{"formula": "LaSi2P6", "sg": "Cmc21, No. 36", "case": "H_i, in the growth that favours it most", "xc": "r2SCAN with HSE06 band edges", "energy of defect formation with the Fermi level at the gap centre [eV]": 1.18}
{"formula": "CdAlSbS", "sg": "R3m, No. 160", "case": "Mg_Al, in the growth that favours it most", "xc": "r2SCAN+rVV10 with HSE06 band edges", "energy of defect formation with the Fermi level at the gap centre [eV]": 1.83}
{"formula": "BaAgAs", "sg": "P63/mmc, No. 194", "case": "V_Ag, in the growth that favours it most", "xc": "r2SCAN+rVV10 with HSE06 band edges", "energy of defect formation with the Fermi level at the gap centre [eV]": -0.22}
{"formula": "triclinic CaSi2O5", "case": "N_O, site 2i at 0.48 0.28 0.12, in the growth that favours it most", "xc": "r2SCAN with HSE06 band edges", "energy of defect formation with the Fermi level at the gap centre [eV]": 1.10}
{"formula": "In2Ta3Cl9", "sg": "C2/m, No. 12", "case": "H_i, in the growth that favours it most", "xc": "r2SCAN+rVV10 with HSE06 band edges", "energy of defect formation with the Fermi level at the gap centre [eV]": 1.33}
{"formula": "SrAl2Se4", "sg": "Cccm", "case": "Fe on Al's site, in the growth that favours it most", "xc": "r2SCAN+rVV10 with HSE06 band edges", "energy of defect formation with the Fermi level at the gap centre [eV]": 0.33}
{"formula": "Ba3SnTeS4", "sg": "Cmcm", "case": "Sn on Ba's site, site 4c at 0 0.05 0.25, in the growth that favours it most", "xc": "r2SCAN+rVV10 with HSE06 band edges", "remark": "further charges may be stable; From another starting structure this defect rearranged the whole cell, so a lower form exists, its energies are upper limits, and its levels may be wrong", "energy of defect formation with the Fermi level at the gap centre [eV]": 0.64}
{"formula": "Cu2BeSnSe4", "sg": "I-4", "case": "Cu vacancy, site 2a at 0 0 0, in the growth that favours it most", "xc": "r2SCAN with HSE06 band edges", "energy of defect formation with the Fermi level at the gap centre [eV]": 0.21}
{"formula": "MgHgSi2P4", "sg": "I-4", "case": "As on Si's site, site 2d at 0 0.5 0.75, in the growth that favours it most", "xc": "r2SCAN with HSE06 band edges", "energy of defect formation with the Fermi level at the gap centre [eV]": 1.28}
{"formula": "8H-ZnS", "case": "H_i, in the growth that favours it most", "xc": "r2SCAN with HSE06 band edges", "energy of defect formation with the Fermi level at the gap centre [eV]": 2.10}
{"formula": "AuAlTe2", "sg": "P42/m, No. 84", "case": "N_Te, in the growth that favours it most", "xc": "r2SCAN+rVV10 with HSE06 band edges", "energy of defect formation with the Fermi level at the gap centre [eV]": 2.84}
{"formula": "ZnBe3Te4", "sg": "P-43m", "case": "Al on Zn's site, in the growth that favours it most", "xc": "r2SCAN with HSE06 band edges", "energy of defect formation with the Fermi level at the gap centre [eV]": 0.51}